Simulation summary

formula; symmetry; theory; remark; CBM effective mass [m_e]
MgZnCd₂O₄; Amm2; DFT-r2SCAN; -; 0.20
K₃NaTa₂Nb₂O₁₂; P4̄m2; DFT-PBE; doubtful; 0.41
Zn₄TeSSe₂; Cm; DFT-r2SCAN; -; 0.15
PAsO₄; Pnma; r2SCAN+D3(BJ); -; 1.18
CsKH₂F₄; I422; DFT (LDA); -; 0.51
LaYSc₂O₆; Cm; DFT-PBEsol; -; 1.35
CdZnSiS₄; Imma; DFT-r2SCAN; -; 0.52
Al₄AsP₃; Pm; DFT (LDA); doubtful; 0.18
InGaSSe; R3m; PBE+D3(BJ); -; 0.13
Hg₂ZnTe₃; Imm2; DFT-r2SCAN; doubtful: the gap is so narrow that the bands may be inverted; 0.02
CoNiTi₂O₆; R3; r2SCAN+rVV10; not the ground state; 2.70
Be₃ZnO₄; Amm2; DFT-PBEsol; -; 0.46